Simulation summary

Formula  Case  Method  Remark  Initial-state Bader charge of Si (no core hole) [e]  Bader charge on Si in the core-hole state, including the charge of the hole [e]
amorphous Si3N4 with 4.3 NH2 and 4.3 NH per nm²  surface Si atom (bonded to 4 N; 3.6 Å below the adsorbate-free surface's top heavy atom) beside intact adsorbed RuO4, coverage 0.86 per nm²  r2SCAN on r2SCAN+rVV10 geometries  one small patch, and a learned potential made the glass; the surface is metastable, as it has a lower form; a bond of the surface opens  3.06  2.96